Relaxed structures from a DFT study of the ligand transfer F* + TiCl4 → Cl* + TiFCl3, which hands Cl to a top Li atom (originally bonded to 5 F) on LiF(100)

They can include metastable forms and reference structures, such as a clean host or a free molecule. Learned potentials proposed many of the starting structures, and made any amorphous part.

A slab (Cl4F75Li75Ti), relaxed in r2SCAN+rVV10 with the first 60 atoms held:
155
Lattice="11.5842 0 0 -5.4514 10.2214 0 0 0 27.5" pbc="T T F"
F 0 0 6
F 2.726 0.682 6
F 5.452 1.363 6
F 8.177 2.044 6
F -0.681 2.726 6
F 2.045 3.407 6
F 4.77 4.088 6
F 7.496 4.77 6
F -1.363 5.451 6
F 1.363 6.133 6
F 4.089 6.814 6
F 6.814 7.496 6
F -2.044 8.177 6
F 0.682 8.859 6
F 3.407 9.54 6
Li 7.155 0.34 6.057
Li 9.881 1.022 6.057
Li 1.022 1.703 6.057
Li 3.748 2.385 6.057
Li 6.473 3.066 6.057
Li 9.199 3.748 6.058
Li 0.341 4.429 6.057
Li 3.066 5.111 6.057
Li 5.792 5.792 6.057
Li -3.066 6.473 6.057
Li -0.341 7.155 6.058
Li 2.385 7.836 6.057
Li 5.111 8.518 6.057
Li -3.748 9.199 6.057
Li -1.022 9.881 6.058
Li 0 0 7.998
F 7.155 0.341 8.009
Li 2.725 0.681 7.998
F 9.881 1.022 8.008
Li 5.451 1.363 7.999
F 1.023 1.704 8.008
Li 8.177 2.044 7.998
F 3.748 2.385 8.009
Li -0.682 2.725 7.998
F 6.474 3.067 8.008
Li 2.044 3.407 7.998
F 9.2 3.748 8.008
Li 4.77 4.088 7.998
F 0.341 4.429 8.008
Li 7.495 4.77 7.998
F 3.067 5.111 8.009
Li -1.363 5.451 7.998
F 5.793 5.792 8.008
Li 1.363 6.133 7.998
F -3.066 6.474 8.008
Li 4.088 6.814 7.998
F -0.34 7.155 8.008
Li 6.814 7.495 7.998
F 2.385 7.837 8.009
Li -2.045 8.177 7.998
F 5.111 8.518 8.008
Li 0.681 8.858 7.998
F -3.747 9.199 8.008
Li 3.407 9.54 7.998
F -1.022 9.881 8.008
Li 7.154 0.337 9.997
F 2.725 0.664 10.004
Li 9.874 1.024 9.988
F 5.441 1.352 9.99
Li 1.024 1.71 9.993
F 8.171 2.044 9.976
Li 3.747 2.389 9.997
F -0.68 2.728 9.978
Li 6.47 3.062 9.989
F 2.05 3.409 9.981
Li 9.2 3.744 9.994
F 4.776 4.096 9.989
Li 0.343 4.429 9.994
F 7.499 4.785 9.997
Li 3.071 5.114 9.995
F -1.369 5.468 10.002
Li 5.788 5.791 10
F 1.358 6.14 9.995
Li -3.065 6.461 9.99
F 4.098 6.817 9.992
Li -0.33 7.152 9.998
F 6.832 7.499 10.003
Li 2.387 7.837 10
F -2.052 8.175 9.997
Li 5.107 8.514 9.999
F 0.666 8.855 10.001
Li -3.752 9.208 9.988
F 3.41 9.533 9.991
Li -1.018 9.889 9.997
F -5.441 10.208 9.996
F 9.863 1.023 11.938
F 1.022 1.713 11.948
F 6.46 3.051 11.942
Li -2.054 8.176 11.9
Li 11.572 0.004 11.971
F 7.146 0.338 11.965
Li 2.719 0.692 12.012
Li 5.452 1.374 11.983
Li 8.171 2.041 11.973
F 3.75 2.39 11.963
Li -0.685 2.724 11.971
Li 2.048 3.415 11.977
F 9.201 3.743 11.951
Li 4.774 4.096 11.994
F 0.351 4.435 11.955
Li 7.48 4.753 11.981
F 3.075 5.115 11.964
Li -1.357 5.444 12.006
F 5.811 5.82 12.005
Li 1.379 6.13 11.989
Li 4.104 6.816 12.006
F -0.372 7.175 12.034
Li 6.829 7.492 11.956
F 2.387 7.836 11.968
F 5.144 8.498 12.002
Li 0.68 8.86 12.018
Li 3.411 9.538 11.988
F -1.049 9.856 12.037
F -3.065 6.513 12.078
F -3.725 9.158 12.082
F 11.528 0.047 13.856
Li 7.187 0.34 13.935
Li 9.876 1.028 13.917
Li 0.999 1.764 13.923
Li 3.723 2.435 13.939
Li 6.473 3.046 13.925
Li 9.204 3.68 13.937
Li 0.345 4.404 13.928
F 7.451 4.671 13.868
Li 3.065 5.12 13.946
F -1.318 5.391 13.941
Li 2.409 7.845 13.94
F 2.713 0.771 13.956
F 5.473 1.399 13.977
F 8.187 2.02 13.956
F -0.684 2.72 13.952
F 2.029 3.432 13.96
F 4.742 4.083 13.973
F 1.399 6.125 13.979
F 4.091 6.828 13.952
Li -0.199 7.071 14.023
Li 5.05 8.554 14.028
F 0.711 8.869 13.963
F 3.405 9.543 13.971
Li -0.937 10.046 14.012
Li 5.731 5.72 14.056
Li -3.033 6.162 14.097
Li -3.858 9.459 14.12
F 6.819 7.457 14.447
Cl -2.022 8.24 15.173
F 8.242 5.858 15.984
Ti 7.398 7.369 16.535
Cl -4.769 9.577 16.6
Cl 5.419 6.425 16.919
Cl -3.262 7.356 18.524

A slab (Cl4F75Li75Ti), relaxed in r2SCAN+rVV10 with the first 60 atoms held:
155
Lattice="11.5842 0 0 -5.4514 10.2214 0 0 0 27.5" pbc="T T F"
F 0 0 6
F 2.726 0.682 6
F 5.452 1.363 6
F 8.177 2.044 6
F -0.681 2.726 6
F 2.045 3.407 6
F 4.77 4.088 6
F 7.496 4.77 6
F -1.363 5.451 6
F 1.363 6.133 6
F 4.089 6.814 6
F 6.814 7.496 6
F -2.044 8.177 6
F 0.682 8.859 6
F 3.407 9.54 6
Li 7.155 0.34 6.057
Li 9.881 1.022 6.057
Li 1.022 1.703 6.057
Li 3.748 2.385 6.057
Li 6.473 3.066 6.057
Li 9.199 3.748 6.058
Li 0.341 4.429 6.057
Li 3.066 5.111 6.057
Li 5.792 5.792 6.057
Li -3.066 6.473 6.057
Li -0.341 7.155 6.058
Li 2.385 7.836 6.057
Li 5.111 8.518 6.057
Li -3.748 9.199 6.057
Li -1.022 9.881 6.058
Li 0 0 7.998
F 7.155 0.341 8.009
Li 2.725 0.681 7.998
F 9.881 1.022 8.008
Li 5.451 1.363 7.999
F 1.023 1.704 8.008
Li 8.177 2.044 7.998
F 3.748 2.385 8.009
Li -0.682 2.725 7.998
F 6.474 3.067 8.008
Li 2.044 3.407 7.998
F 9.2 3.748 8.008
Li 4.77 4.088 7.998
F 0.341 4.429 8.008
Li 7.495 4.77 7.998
F 3.067 5.111 8.009
Li -1.363 5.451 7.998
F 5.793 5.792 8.008
Li 1.363 6.133 7.998
F -3.066 6.474 8.008
Li 4.088 6.814 7.998
F -0.34 7.155 8.008
Li 6.814 7.495 7.998
F 2.385 7.837 8.009
Li -2.045 8.177 7.998
F 5.111 8.518 8.008
Li 0.681 8.858 7.998
F -3.747 9.199 8.008
Li 3.407 9.54 7.998
F -1.022 9.881 8.008
F 0.001 0 9.993
Li 7.155 0.341 9.992
F 2.727 0.681 9.993
Li 9.882 1.022 9.993
F 5.453 1.365 9.994
Li 1.022 1.703 9.993
F 8.178 2.045 9.994
Li 3.749 2.385 9.993
F -0.682 2.727 9.994
Li 6.474 3.068 9.994
F 2.045 3.407 9.993
Li 9.198 3.749 9.994
F 4.771 4.089 9.995
Li 0.341 4.429 9.993
F 7.496 4.77 9.995
Li 3.067 5.11 9.993
F -1.364 5.451 9.994
Li 5.793 5.792 9.994
F 1.363 6.132 9.993
Li -3.068 6.473 9.995
F 4.09 6.814 9.994
Li -0.341 7.155 9.992
F 6.814 7.494 9.995
Li 2.385 7.837 9.992
F -2.046 8.176 9.994
Li 5.112 8.518 9.993
F 0.68 8.859 9.992
Li -3.748 9.199 9.993
F 3.407 9.54 9.993
Li -1.022 9.881 9.993
Li 0.001 0 11.988
F 7.154 0.339 11.975
Li 2.726 0.681 11.989
F 9.883 1.022 11.976
Li 5.452 1.364 11.99
F 1.022 1.704 11.979
Li 8.177 2.044 11.987
F 3.748 2.383 11.978
Li -0.682 2.726 11.99
F 6.477 3.072 11.985
Li 2.044 3.406 11.987
F 9.194 3.751 11.985
Li 4.77 4.088 11.99
F 0.341 4.427 11.977
Li 7.495 4.772 11.995
F 3.066 5.11 11.976
Li -1.363 5.451 11.989
F 5.796 5.791 11.986
Li 1.363 6.133 11.986
F -3.068 6.471 11.986
Li 4.088 6.815 11.987
F -0.339 7.155 11.975
Li 6.815 7.496 11.992
F 2.384 7.837 11.975
Li -2.044 8.178 11.987
F 5.111 8.519 11.978
Li 0.681 8.859 11.986
F -3.747 9.2 11.978
Li 3.408 9.54 11.987
F -1.021 9.882 11.977
Li 7.157 0.337 13.926
Li 9.881 1.02 13.926
Li 1.023 1.703 13.931
Li 3.746 2.384 13.929
Li 6.47 3.058 13.939
Li 9.207 3.743 13.939
Li 0.343 4.429 13.928
Li 3.064 5.108 13.926
Li 5.779 5.8 13.941
Li -3.057 6.486 13.941
Li -0.337 7.155 13.925
Li 2.384 7.836 13.927
Li 5.11 8.52 13.931
Li -3.749 9.201 13.931
Li -1.021 9.881 13.929
F 0 0.001 13.989
F 2.726 0.682 13.99
F 5.453 1.361 13.992
F 8.179 2.037 13.967
F -0.682 2.724 13.992
F 2.043 3.407 13.989
F 4.766 4.082 13.979
F 7.493 4.779 14.046
F -1.356 5.447 13.978
F 1.363 6.132 13.988
F 4.08 6.818 13.977
F 6.813 7.502 13.988
F -2.037 8.184 13.978
F 0.684 8.858 13.988
F 3.408 9.54 13.989
Cl 5.404 5.754 16.755
Cl -2.701 6.599 16.757
Cl 7.878 3.144 16.921
Ti 7.383 5.191 17.465
Cl 7.355 5.306 19.631

A slab (Cl4F75Li75Ti), relaxed in r2SCAN+rVV10 with the first 60 atoms held:
155
Lattice="11.5842 0 0 -5.4514 10.2214 0 0 0 27.5" pbc="T T F"
F 0 0 6
F 2.726 0.682 6
F 5.452 1.363 6
F 8.177 2.044 6
F -0.681 2.726 6
F 2.045 3.407 6
F 4.77 4.088 6
F 7.496 4.77 6
F -1.363 5.451 6
F 1.363 6.133 6
F 4.089 6.814 6
F 6.814 7.496 6
F -2.044 8.177 6
F 0.682 8.859 6
F 3.407 9.54 6
Li 7.155 0.34 6.057
Li 9.881 1.022 6.057
Li 1.022 1.703 6.057
Li 3.748 2.385 6.057
Li 6.473 3.066 6.057
Li 9.199 3.748 6.058
Li 0.341 4.429 6.057
Li 3.066 5.111 6.057
Li 5.792 5.792 6.057
Li -3.066 6.473 6.057
Li -0.341 7.155 6.058
Li 2.385 7.836 6.057
Li 5.111 8.518 6.057
Li -3.748 9.199 6.057
Li -1.022 9.881 6.058
Li 0 0 7.998
F 7.155 0.341 8.009
Li 2.725 0.681 7.998
F 9.881 1.022 8.008
Li 5.451 1.363 7.999
F 1.023 1.704 8.008
Li 8.177 2.044 7.998
F 3.748 2.385 8.009
Li -0.682 2.725 7.998
F 6.474 3.067 8.008
Li 2.044 3.407 7.998
F 9.2 3.748 8.008
Li 4.77 4.088 7.998
F 0.341 4.429 8.008
Li 7.495 4.77 7.998
F 3.067 5.111 8.009
Li -1.363 5.451 7.998
F 5.793 5.792 8.008
Li 1.363 6.133 7.998
F -3.066 6.474 8.008
Li 4.088 6.814 7.998
F -0.34 7.155 8.008
Li 6.814 7.495 7.998
F 2.385 7.837 8.009
Li -2.045 8.177 7.998
F 5.111 8.518 8.008
Li 0.681 8.858 7.998
F -3.747 9.199 8.008
Li 3.407 9.54 7.998
F -1.022 9.881 8.008
Li 7.149 0.342 9.994
F 2.721 0.675 9.993
Li 9.884 1.024 9.994
F 5.448 1.362 9.984
Li 1.021 1.7 9.996
F 8.176 2.044 9.983
Li 3.748 2.381 9.994
F -0.676 2.733 9.988
Li 6.474 3.066 9.997
F 2.045 3.414 9.99
Li 9.194 3.748 9.996
F 4.768 4.099 10.001
Li 0.338 4.422 9.985
F 7.494 4.78 9.999
Li 3.076 5.108 9.992
F -1.361 5.459 10
Li 5.787 5.788 10.001
F 1.366 6.135 9.972
Li -3.062 6.469 10
F 4.091 6.814 10.007
Li -0.349 7.165 9.994
F 6.814 7.495 9.992
Li 2.394 7.845 9.994
F -2.047 8.171 10.007
Li 5.106 8.517 10.001
F 0.683 8.85 9.994
Li -3.743 9.207 9.999
F 3.412 9.529 9.999
Li -1.02 9.88 10
F 6.134 10.211 9.997
Li 1.371 6.141 11.859
Li 6.812 7.494 11.91
F 7.153 0.338 11.96
Li 2.727 0.688 11.988
F 9.881 1.028 11.952
Li 5.452 1.36 11.984
F 1.023 1.709 11.958
Li 8.176 2.04 11.976
F 3.748 2.387 11.965
Li -0.682 2.726 11.978
F 6.469 3.061 11.962
Li 2.043 3.411 11.988
F 9.208 3.745 11.955
Li 4.764 4.083 11.994
F 0.362 4.465 11.994
Li 7.495 4.767 12.015
F 3.036 5.122 12.002
Li -1.355 5.451 11.995
F 5.803 5.81 12.028
F -3.09 6.489 12.023
Li 4.082 6.808 12.043
F -0.303 7.132 12.009
F 2.367 7.812 12.005
Li -2.048 8.179 12.018
F 5.133 8.498 12.026
Li 0.683 8.853 12.005
F -3.765 9.179 12.02
Li 3.408 9.547 11.984
F -1.025 9.886 11.963
Li 6.131 10.218 12.014
F -0.006 0.067 13.949
Li 7.157 0.349 13.933
Li 9.883 1.049 13.92
Li 1.014 1.72 13.921
Li 3.75 2.372 13.936
Li 6.492 3.03 13.925
F 2.013 3.413 13.923
Li 9.184 3.718 13.919
F 7.511 4.699 13.95
F -1.335 5.421 13.936
F -2.003 8.211 13.941
F 3.41 9.593 13.934
Li -0.993 9.89 13.93
F 2.743 0.718 13.981
F 5.461 1.355 13.967
F 8.181 2.032 13.96
F -0.695 2.732 13.969
F 4.764 4.04 13.979
Li 0.294 4.36 13.975
Li 3.109 5.04 14.03
Li 5.73 5.662 14.03
Li -2.953 6.39 14.028
F 4.015 6.772 13.955
Li -0.401 7.209 14.025
Li 2.434 7.947 14.024
Li 5.003 8.599 14.037
F 0.685 8.863 13.959
Li -3.681 9.326 14.024
F 1.344 6.162 14.579
Cl 6.813 7.49 15.044
F 2.454 7.978 16
Ti 1.583 6.562 16.633
Cl 2.653 4.609 16.692
Cl -0.636 6.694 16.678
Cl 1.894 7.064 18.753

A slab (Cl4F75Li75Ti), relaxed in r2SCAN+rVV10 with the first 60 atoms held:
155
Lattice="11.5842 0 0 -5.4514 10.2214 0 0 0 27.5" pbc="T T F"
F 0 0 6
F 2.726 0.682 6
F 5.452 1.363 6
F 8.177 2.044 6
F -0.681 2.726 6
F 2.045 3.407 6
F 4.77 4.088 6
F 7.496 4.77 6
F -1.363 5.451 6
F 1.363 6.133 6
F 4.089 6.814 6
F 6.814 7.496 6
F -2.044 8.177 6
F 0.682 8.859 6
F 3.407 9.54 6
Li 7.155 0.34 6.057
Li 9.881 1.022 6.057
Li 1.022 1.703 6.057
Li 3.748 2.385 6.057
Li 6.473 3.066 6.057
Li 9.199 3.748 6.058
Li 0.341 4.429 6.057
Li 3.066 5.111 6.057
Li 5.792 5.792 6.057
Li -3.066 6.473 6.057
Li -0.341 7.155 6.058
Li 2.385 7.836 6.057
Li 5.111 8.518 6.057
Li -3.748 9.199 6.057
Li -1.022 9.881 6.058
Li 0 0 7.998
F 7.155 0.341 8.009
Li 2.725 0.681 7.998
F 9.881 1.022 8.008
Li 5.451 1.363 7.999
F 1.023 1.704 8.008
Li 8.177 2.044 7.998
F 3.748 2.385 8.009
Li -0.682 2.725 7.998
F 6.474 3.067 8.008
Li 2.044 3.407 7.998
F 9.2 3.748 8.008
Li 4.77 4.088 7.998
F 0.341 4.429 8.008
Li 7.495 4.77 7.998
F 3.067 5.111 8.009
Li -1.363 5.451 7.998
F 5.793 5.792 8.008
Li 1.363 6.133 7.998
F -3.066 6.474 8.008
Li 4.088 6.814 7.998
F -0.34 7.155 8.008
Li 6.814 7.495 7.998
F 2.385 7.837 8.009
Li -2.045 8.177 7.998
F 5.111 8.518 8.008
Li 0.681 8.858 7.998
F -3.747 9.199 8.008
Li 3.407 9.54 7.998
F -1.022 9.881 8.008
F 0.001 0 9.99
Li 7.154 0.338 9.999
F 2.732 0.692 9.996
Li 9.886 1.02 9.996
F 5.45 1.373 10
Li 1.02 1.706 9.999
F 8.173 2.046 9.997
Li 3.742 2.374 9.987
F -0.68 2.727 9.992
Li 6.488 3.058 9.985
F 2.055 3.411 10.001
Li 9.201 3.75 9.999
F 4.77 4.089 9.969
Li 0.339 4.427 10
F 7.487 4.766 9.999
Li 3.052 5.119 9.986
F -1.364 5.45 9.992
Li 5.799 5.803 9.988
F 1.367 6.131 9.998
Li -3.064 6.472 9.998
F 4.09 6.804 10
Li -0.345 7.158 9.994
F 6.808 7.485 9.997
Li 2.387 7.839 10
F -2.045 8.178 9.988
Li 5.108 8.518 9.999
F 0.682 8.86 9.992
Li -3.747 9.2 9.994
F 3.407 9.538 9.993
Li -1.019 9.879 9.998
Li 4.77 4.089 11.833
F 7.161 0.346 11.978
Li 2.723 0.678 11.985
F 9.886 1.019 11.973
Li 5.445 1.365 12.009
F 1.027 1.712 11.976
Li 8.197 2.032 11.984
F 3.774 2.428 12.029
Li -0.675 2.726 11.996
F 6.444 3.085 12.01
Li 2.051 3.404 12.013
F 9.198 3.741 11.977
F 0.344 4.436 11.979
Li 7.49 4.774 12.01
F 3.097 5.093 12.014
Li -1.369 5.451 11.993
F 5.767 5.749 12.028
Li 1.343 6.146 11.984
F -3.07 6.467 11.974
Li 4.096 6.809 12.014
F -0.346 7.159 11.972
Li 6.816 7.499 11.986
F 2.381 7.831 11.979
Li -2.049 8.18 11.992
F 5.106 8.51 11.976
Li 0.678 8.864 11.994
F -3.748 9.2 11.952
Li 3.411 9.535 11.994
F -1.019 9.888 11.974
Li -5.448 10.218 11.994
F 2.7 0.64 13.923
Li 9.893 1.015 13.943
Li 6.602 2.99 13.945
Li 0.321 4.427 13.949
Li -0.354 7.165 13.942
F 6.839 7.538 13.922
Li 2.378 7.855 13.949
Li -3.749 9.199 13.926
F 11.576 0.005 13.975
Li 7.159 0.323 13.951
F 5.474 1.391 13.96
Li 1.013 1.698 13.956
F 8.208 2.026 13.983
F -0.671 2.73 13.981
F 2.067 3.442 13.97
Li 9.216 3.753 13.952
F 7.482 4.737 13.961
Li 2.929 5.194 13.958
F -1.373 5.448 13.981
F 1.328 6.155 13.979
Li -3.053 6.478 13.954
F 4.069 6.779 13.971
F -2.036 8.173 13.974
Li 5.111 8.53 13.957
F 0.68 8.87 13.98
F 3.408 9.529 13.982
Li -1.022 9.868 13.955
Li 3.669 2.249 14.078
Li 5.875 5.926 14.082
F 4.801 4.071 14.779
Cl 3.627 2.095 16.541
Cl 5.99 6.036 16.542
Ti 4.754 4.098 16.715
Cl 3.051 5.119 17.657
Cl 6.272 3.187 18.027
